Calculated properties

Formula; System; Method; Remark; Sliding barrier [meV per unit cell]; Sliding barrier per area [meV/Å²]; Peak interlayer shear stress [MPa]
bilayer of WSSe (S-W-Se from the bottom) on WSSe (Se-W-S from the bottom) sliding from AbA BcB to AbA CaC stacking; compressive normal stress of 4 GPa across the layers, letters run bottom to top, capital letters denote anions; rev-vdW-DF2; "not checked against measurements; sensitive to the choice of valence shells"; 40.35; 4.456; 1197